Simulation summary

fluorine-terminated m-HfO2(001) with a bridging F density of 7.6 nm⁻², surface Hf atom (bonded to 4 O and 2 F, and to Cl of the adsorbate; 1.0 Å below the adsorbate-free surface's top heavy atom) beside intact adsorbed SiMe3Cl, adsorbed at a surface density of 0.95 × 10¹⁴ per cm²; r2SCAN ΔSCF on r2SCAN+rVV10 geometries (remark: its lab check passed, but had no case like this; one of several forms of this termination; the surface is metastable, as it has a lower form; its calibration, in a metal, may not carry over; at best metastable, as a reacted form is lower; less sure for a transition metal in a compound); Hf 4f7/2 BE (vs. E_vac of the adsorbate-free surface, one-point calibration to experiment) 22.68 eV